DFT results

- single Cu adatom on Cu(111) at an Cl coverage of 0.25 ML: DFT-PBEsol (remark: the same calculation in r2SCAN+rVV10 missed its lab check on metal adatoms; the added element's arrangement is assumed) adsorption energy from the free atom (negative if bound) -3.534 eV